Simulation summary

At the r2SCANh level, Ta4Sr5O15 (space group P-3c1, No. 165) shows a volume of 13.3 Å³ per atom.